DFT results

Crystal & Symmetry & Functional & Remark & Result \\
\hline
Ge2LaZn2 & I4/mmm, tetragonal & DFT (r2SCAN) & - & 4s-projected electron count per Ge site in the occupied bands 1.6; band center ε_4s − E_F of occupied Ge states -8.49 eV; 4p-projected electron count per Ge site in the occupied bands 3.2; band center ε_4p − E_F of occupied Ge states -3.20 eV \\
RbTmMgTe3 & Cmcm & r2SCAN+rVV10 & 4f levels left out & computed band gap 2.03 eV \\
AlLaMg & P63/mmc, hexagonal & DFT (r2SCAN) & - & hyperbolic bandwidth 0.00 eV; avg. Im ε_inter for λ from 800 to 2500 nm 25 \\
Ca2Ta2O7 & Cmc21 & r2SCAN shifted to the HSE06 gap & - & E_onset (direct absorption, α = 1/μm) 5.20 eV; computed absorption threshold measured from the band-gap energy 0.61 eV; E_onset (direct absorption, α = 10/μm) 5.64 eV; α at 589 nm (direct transitions only) 0.00 per μm; ideal solar conversion efficiency of a 0.5 micron thick PV cell without phonon-assisted absorption 0.0 % \\
Ir2SiTi & Cmcm, orthorhombic & DFT (r2SCAN) & - & mean atomic volume 14.2 Å3/atom \\
CaCu2O8V2 & P21/c, monoclinic & DFT (r2SCAN) & - & energy above the convex hull 17 meV per atom; cohesive energy (E_coh) 5.40 eV/atom; density 3.91 g cm⁻³ \\
Cl3F4Pb & P-1, triclinic & r2SCAN+rVV10 & - & principal EFG component V_zz at the Pb site -28.2 ×10²¹ V/m²; asymmetry parameter of the electric field gradient at Pb 0.25 \\
Ac2NpO8Rb & P2/m, monoclinic & DFT (r2SCAN) & - & conduction-band density-of-states effective mass 12 mₑ; CB effective density of states at room temperature 9.9e+20 cm⁻³; energy separation between the two lowest conduction bands 0.66 eV; effective mass (holes) 4.5 mₑ; valence-band density-of-states effective mass 6.2 mₑ; 300 K effective density of valence-band states N_V 3.9e+20 cm⁻³ \\
C12H36Cl3CrO6S6 & R-3 & r2SCAN+rVV10 & - & E_f -0.40 eV/atom \\
CoGe2Y3 & Pnma, orthorhombic & DFT (r2SCAN) & - & 4d-projected electron count per Y site in the occupied bands 2.0; band center ε_4d − E_F of occupied Y states -2.06 eV; 3d-projected electron count per Co site in the occupied bands 7.9; band center ε_3d − E_F of occupied Co states -1.92 eV; 4s-projected electron count per Ge site in the occupied bands 1.4; band center ε_4s − E_F of occupied Ge states -8.61 eV \\
gallium metaphosphate & Cc, monoclinic & DFT (r2SCAN) & - & elastic modulus c44 47.9 GPa; elastic modulus c55 56.4 GPa; elastic modulus c66 68.3 GPa; elastic modulus c15 -15.4 GPa; elastic modulus c25 -5.8 GPa; elastic modulus c35 -5.6 GPa \\
Ge3Si2Y3 & P-62m, hexagonal & DFT (r2SCAN) & - & bulk modulus B 80 GPa \\